Computed values

[GW (G₀W₀@r2SCAN)] ordered Hf0.25Ti0.75O2 (R-3m): calculated minimum direct band gap = 2.766 eV
[r2SCANh] LuScTa2O8 (P2), +0.75% biaxial strain in the (100) plane: calculated minimum direct band gap = 5.499 eV
[HSE06] Pb2Se3 (C2/c): calculated minimum direct band gap = 0.978 eV
[HSE06+D3] C8H20Cu2I2N4S4 (P-1): calculated minimum direct band gap = 3.326 eV
[DSH] zirconium germanate (P4/nbm), +1% biaxial strain parallel to (001): calculated minimum direct band gap = 6.486 eV
[HSE06] BaAg2SiSe2Te2 (Fmm2): calculated minimum direct band gap = 1.466 eV
[HSE06] AsB4P2Sb (Pm), sheared by +3% between the [010] and [001] axes: calculated minimum direct band gap = 1.260 eV, harmonic mean of the directional hole effective masses = 0.319 m_e, strain-induced change in total energy = 4.287 meV per atom, shearing stress = 3.399 GPa
[r²SCAN] pyrochlore bismuth stannate: calculated minimum direct band gap = 3.465 eV
[HSEsol] AgO3Se (P21/m): calculated minimum direct band gap = 1.929 eV
[DD-r2SCANH] ordered Ca2AsBr0.5I0.5 (R-3m): calculated minimum direct band gap = 2.904 eV
[TASK] ordered FrNa0.5Li0.5Se (P-4m2), +1.5% axial strain in the [100] direction: calculated minimum direct band gap = 4.287 eV
[HSE06] AlCd4O7Sc (P63/mmc), with the lattice vectors of Zn4ScAlO7: calculated minimum direct band gap = 2.260 eV